Computed values

* amorphous SiO₂ surface bearing 4.1 OH groups per nm², reaction O-H* + Hf(NMe2)4 → O-Hf(NMe2)3* + HNMe2 (Hf(NMe2)4 = tetrakis(dimethylamido)hafnium) at a full inhibitor layer of butanoic acid (bound by nPrCOOH + OH* → C4H7O2* + H2O; 3.4 per nm²), less one molecule per cell,, 1.45 nm² supercell: optB88-vdW//r²SCAN+rVV10 (remark: not checked against measurements; one patch of a glass that a learned potential made; the slab has a lower form) reaction energy to the adsorbed products, relative to the separated reactants -3.15 eV, overall reaction energy, separated reactants to separated products -2.06 eV
* clean Si(001)-(2×1) surface with a nearby Sb atom in the nearest equivalent top site without a bond to the reaction site, reaction SiH2Cl2(g) → SiHCl2* + H* (dissociative adsorption) at the two atoms of one dimer (bare Si and bare Si), 2.36 nm² surface cell: RPBE//r²SCAN+rVV10 (remark: r2SCAN+rVV10 missed its lab check on barriers) barrier height referenced to the adsorbed state 0.27 eV, E_TS relative to separated reactants 0.40 eV, ΔE‡_rev 2.09 eV, E_a,overall (largest energy increase from any state to a later one) 0.40 eV
* L12 Al₃Sc (space group Pm-3m, #221), Al antisite on the Sc site: r2SCAN (remark: not checked against measurements) relaxation volume -0.7 Å^3, strain derivative of the formation energy under tensile biaxial strain in the (001) plane 7 meV/%, dE_f/dε (uniaxial stress ∥ [100], tensile ε > 0) 3 meV/%
* non-crystalline Ga₂O₃, O atom (bonded to 3 Ga; 2.60 Å from the defect) at an O vacancy (charge +2; the missing O was bonded to 3 Ga; nearest metals Ga at 2.0 Å, Ga at 2.1 Å, Ga at 2.7 Å, Ga at 3.0 Å and Ga at 3.0 Å): LAK on r²SCAN geometries (remark: such values missed their lab check; a learned potential made the glass) C_Q(¹⁷O) 4.05 MHz
* Ru(0001) (clean surface), Ru atom (bonded to 8 C) of intact adsorbed RuCpEt(CO)2, 0.99 nm⁻² coverage: r²SCAN+rVV10 (remark: at best metastable, as a reacted form is lower) smallest bonded Ru–C distance 1.98 Å, Ru-C bond length (max) 2.35 Å, vertical distance above the highest heavy atom of the adsorbate-free surface 2.4 Å
* TiTaN2 (space group I41/amd), Cu on Ta's site, an ordered alloy: optB86b-vdW on r²SCAN geometries (remark: not checked against measurements) dissolution energy of Cu with elemental bulk Cu and Ta as reference states 2.69 eV
* amorphous TiO₂ surface bearing 4.1 OH groups per nm², tricarbonyl(cycloheptatriene)molybdenum adsorbed, 1.46 nm² supercell: transition-state theory on ωB97M-V//r²SCAN+rVV10 (remark: not checked against measurements; one patch of a glass that a learned potential made) Arrhenius E_des for intact molecular desorption at 250 °C 0.98 eV, log10 of the rate constant for non-dissociative desorption in s⁻¹ at 150 °C 6.7, log10 of the rate constant for non-dissociative desorption in s⁻¹ at 250 °C 8.9, log10 of the rate constant for non-dissociative desorption in s⁻¹ at 350 °C 10.4, log10 of the rate constant for non-dissociative desorption in s⁻¹ at 450 °C 11.5
* gas-phase EI fragmentation CClBrI₂ + e⁻ → [CClBrI]⁺ + I + 2e⁻: PBE0-D3(BJ)//ωB97X-D3(BJ) thermodynamic threshold (T = 0 K) 9.29 eV
* the gas-phase dissociation Ru(CO)2(PF3) → Ru(CO)2 + PF3: PBE0-D3(BJ)//ωB97X-D3(BJ) (remark: not checked against measurements) BDE at 0 K 1.64 eV
* dissociation of adsorbed Rh(cyclo[CCHCHCHCH]) into Rh* and cyclo[CCHCHCHCH]* on Rh(211): harmonic transition-state theory on RPBE//rev-vdW-DF2 log10 of the forward rate coefficient in s⁻¹ at 200 °C 3.7, log10 of the forward rate coefficient in s⁻¹ at 300 °C 5.4, log10 of the forward rate coefficient in s⁻¹ at 400 °C 6.5, log₁₀(k_−1/s⁻¹), reverse step, per site with θ = 1 for each reacting adsorbate, T = 300 °C 7.9
* low-density a-InGaZnO₄ model with ρ = 5.24 g·cm⁻³, In atom (neighbours O at 2.00, 2.18, 2.21 and 2.22 Å; nearest metal In at 3.03 Å; 2.19 Å from the defect) with the most spin in its sphere at an O vacancy (charge +1; the missing O was bonded to 2 In and 2 Zn; nearest metals In at 2.2 Å, Zn at 2.4 Å, In at 2.5 Å, Zn at 2.6 Å and Ga at 3.7 Å): r2SCAN (remark: not checked against measurements; a learned potential made the glass; this method's Ga and In couplings were 30 to 70% too small in two measured radicals; the isotropic part lacks core polarization; this form is never the stable one in HSE06) A_iso(¹¹⁵In) 2370 MHz, weakest principal hyperfine coupling to the indium-115 nucleus 2310 MHz, second-strongest principal hyperfine coupling to the indium-115 nucleus 2315 MHz, principal ¹¹⁵In hyperfine coupling constant of greatest magnitude 2485 MHz
* amorphous In-Ga-Zn-O (In:Ga:Zn = 5:1:3), Zn atom (bonded to 4 O at 1.91 to 2.03 Å), undefected host, quenched structure no. 4: LAK on r²SCAN geometries (remark: such values missed their lab check; a learned potential made the glass) ⁶⁷Zn NQCC (C_Q) -17.8 MHz
* excess chlorine atom in a-Ti₄₂Si₈N₅₀, in one cell, at the highest saddle of the easiest endless path, with nearby atoms Si 2.16, Ti 2.23, Si 2.37, Ti 2.43, Ti 2.54 Å away, without zero-point energy: RPBE on rescaled r²SCAN geometries (remark: not checked against measurements; for H in metallic glasses such barriers are mostly above the measured ones; a learned potential made the glass) per-atom activation energy of the permeation coefficient with Cl₂ gas as the reference state 2.12 eV
* aqueous cleavage of the B-O bond of B(OH)2-OPO(OH)2 (a cluster model of borophosphosilicate glass) by HF with H3O⁺, reactants plus 3 explicit H2O, preformed etchant complex conc. 1 M, associative mechanism: PBE0-D3(BJ)/SMD//B3LYP-D4 (remark: this method missed its lab check) activation free energy at 25 °C (largest rise from the reactants or any earlier minimum) 37.3 kJ/mol, lg(k/s⁻¹) per bond from Eyring theory at 25 °C and c(preassociated etchant) = 1 mol/L 6.3
* isolated W adatom on Cu(111) covered with 0.25 ML of S: r²SCAN+rVV10 (remark: not checked against measurements; the added element's arrangement is assumed) adatom migration barrier for hopping in the most favorable direction 1.799 eV
* interstitial H in amorphous In-Ga-Zn oxide (In:Ga:Zn = 1:3:6), mean over sites: HISS (remark: a learned potential made the glass; not checked against measurements; leaves out levels buried in the valence band, so may be too shallow; some of its traps are shallow in r2SCAN, and may ionise in a larger cell) filled Kohn-Sham defect level relative to the conduction band minimum (charge -1, as a hydroxyl beside two trapped electrons) -1.58 eV
* amorphous In-Ga-Zn-O (In:Ga:Zn = 4:2:3), O atom (neighbours Ga at 1.81 Å (which has 3 O), In at 2.05 Å (6 O), In at 2.11 Å (5 O); 2.64 Å from the defect) at an O vacancy (charge +1; the missing O was bonded to 1 In, 1 Ga and 1 Zn; nearest metals Ga at 1.7 Å, Zn at 1.9 Å, In at 2.1 Å, In at 3.2 Å and Ga at 3.3 Å): r2SCAN (remark: a learned potential made the glass; this form is never the stable one in HSE06) spin-up minus spin-down s-electron count in the atomic PAW sphere 0.005 electrons, p-projected spin density integrated over the atomic PAW sphere 0.071 electrons
* pair of neutral Ca and Xe atoms in vacuum, in the lowest electronic state located: scalar-relativistic r²SCAN HOMO energy at 0.25 Å -4.75 eV, HOMO energy at 0.3 Å -4.57 eV, HOMO energy at 0.35 Å -3.79 eV, HOMO energy at 0.4 Å -4.59 eV, HOMO energy at 0.45 Å -4.50 eV, HOMO energy at 0.5 Å -5.00 eV
* amorphous In-Ga-Zn oxide (In:Ga:Zn = 5:1:6), O atom (neighbours Ga at 1.82 Å (which has 4 O), Zn at 1.90 Å (4 O), In at 2.16 Å (5 O); 2.71 Å from the defect) at interstitial H (charge -1; as H on metal; nearest metals Zn at 1.7 Å, Zn at 1.7 Å, Ga at 2.8 Å, Zn at 3.0 Å and In at 3.1 Å): HSE06 ΔSCF on r²SCAN geometries (remark: not checked against measurements; a learned potential made the glass; usually not the lowest form at this charge; without the cell's charged background, about 0.2 eV higher per unit of positive charge) O 1s core-level binding energy shift relative to the O average in the defect-free film -0.25 eV
* [Ru(NO₃)(H₂O)₅]⁺(aq), octahedral, singlet, ligand bound by 1 O; ligand, in any protonation state: nitrate: ωB97M-V/SMD//B3LYP-D4 with no outer waters highest occupied orbital eigenvalue ε_H -8.237 eV, E_LUMO (possibly a diffuse state) 0.450 eV, solvation free energy (continuum model) -381.6 kJ/mol, molecular dipole moment referenced to the center of mass 16.44 D
* (Mg, Ta) co-doped anatase TiO₂ (1 Mg_Ti + 2 Ta_Ti in 8 f.u.), lowest-energy configuration found, relaxed to zero stress, space group Cm: r²SCAN+rVV10 (remark: not checked against measurements) average Ta bond length 1.970 Å, minimum Ta bond distance d_min 1.916 Å, effective coordination number (ECN) of tantalum 5.9, maximum Ta displacement from the ideal position 0.06 Å, average Ti bond length 1.948 Å, minimum Ti bond distance d_min 1.862 Å
* Pca2₁ Hf₀.₅Zr₀.₅O₂ with 6.25% Nb on cation sites and 3.12% N on anion sites, zero stress, one Hf₁₅Zr₁₅Nb₂O₆₂N₂ SQS supercell, coherent switching path through the t-phase: PBEsol (remark: not checked against measurements) polarization reversal barrier 51.4 meV per formula unit, energy difference between the reversed and initial states at fixed dopant positions -2.3 meV per formula unit, c-axis spontaneous polarization, half the polarization change on switching 54.0 μC/cm²
* gas-phase dissociative ionization e⁻ + Bi(OMe)3 → Bi(OMe)2 + OCH3⁺ (rearranged) + 2 e⁻: ωB97M-V//ωB97X-D3(BJ) (remark: not checked against measurements) thermodynamic threshold (T = 0 K) 9.89 eV
* unmodified tungsten (110), ordered monolayer of the carboxylic acid C13H10O2 (R-COOH → RCOO* + ½ H2, R = biphenyl-4-yl), grafting density 3.54 molecules/nm², 1 per simulation cell: r²SCAN+rVV10 on rev-vdW-DF2 geometries (remark: not checked against measurements; a carboxylate has bent over, and binds through its carbon too) reaction energy per molecule relative to the uncoated surface and gas-phase molecules (negative = favorable) -2.94 eV
* bare monoclinic-phase HfO₂ (-111) substrate, C atom (in C4H10N; bonded to N and 3 C) of reacted SiH2(NHtBu)2 (split into C4H12NSi (on Hf and O) and C4H10N (on Hf)), 0.76 nm⁻² coverage: r²SCAN ΔSCF on r²SCAN+rVV10 geometries (remark: its lab check passed, but had no case like this; other products may be lower) binding energy E_b of the carbon 1s level with respect to the vacuum level of the surface without adsorbates (calibrated to one measured line) 290.88 eV
* gas-phase reaction Hf(NMe2)3(StBu) → Hf(NMe2)3(SH) + Me2C=CH2: ωB97M-V//PBE0-D3(BJ) (remark: not checked against measurements) enthalpy of activation at 298 K (one step) 222.1 kJ/mol, ΔG‡ (298 K, 1 bar), one step 215 kJ/mol, ΔG‡ (500 K, 1 bar), one step 211 kJ/mol, ΔG‡ (700 K, 1 bar), one step 208 kJ/mol
* O solute at the 52.2° asymmetric Σ75 (3 -4 0)/(2 -11 10) boundary in NiAl (CsCl structure), lowest-lying configuration found, 4.88 solute atoms nm⁻²: r2SCAN (remark: the solute changed the boundary's structure; a lower structure may exist) shortest O–Al interatomic distance 1.76 Å, average Voronoi volume of the O solute atoms 12.4 Å^3
* protonolysis reaction SiH₂I₂(g) + N₂H₄(g) → SiHI₂NHNH₂(g) + H₂(g): ωB97X-D3(BJ) Si-N bond length in the first product (bond formed by the reaction) 1.69 Å, MBO(Si–N) for the new bond in the first product 1.35, first product's Hirshfeld charge on silicon 0.29 e, length of the new H-H bond in the second product 0.76 Å, Mayer bond order of the new H-H bond in the second product 1.00
* wurtzite Al0.75Sc0.25N with Y on 8.33% of the cation sites, (0001) film at -3% biaxial strain, one quasi-random Al32Sc12Y4N48 cell: r²SCAN+rVV10 effective CN of N 3.7, average bond length of N 1.928 Å
* an isolated pair of neutral Te and Xe atoms, lowest electronic state found, relative to the separate atoms: scalar-relativistic ωB97M-V (remark: not checked against measurements) interaction potential at an internuclear distance of 2.4 Å 1.837 eV, interaction potential at an internuclear distance of 2.6 Å 1.006 eV, interaction potential at an internuclear distance of 2.8 Å 0.747 eV, interaction potential at an internuclear distance of 3 Å 0.503 eV, interaction potential at an internuclear distance of 3.25 Å 0.179 eV, interaction potential at an internuclear distance of 3.5 Å 0.037 eV
* clean Si(001)-2×1 with rebonded SB steps, reaction SiH3CH3(g) → SiH2CH3* + H* (dissociative adsorption) at two neighbouring rebonded atoms at a step's foot (bare Si and bare Si), 4.73 nm² cell: rev-vdW-DF2//r²SCAN+rVV10 (remark: r2SCAN+rVV10 missed its lab check on barriers; other bonds change too; the steps were kept buckled, though a level form with spins is lower in some methods) barrier height referenced to the adsorbed state 0.30 eV
* N₂OSi₂ (space group Cmc2₁, #36), complex formed by a Si vacancy and an O antisite on the N site, charge 0, spin 1/2, about C1 symmetry, nucleus: Si with 2 O at 1.66 to 1.78 Å and 3 N at 1.81 to 1.94 Å, part of the defect, 1.93 Å from the atom with the most spin: PBEsol on HSE06 geometries (remark: the isotropic part lacks core polarization) isotropic part of the ²⁹Si hyperfine tensor 8.23 MHz, ²⁹Si anisotropic hyperfine parameter b (with A∥ = a + 2b) -0.99 MHz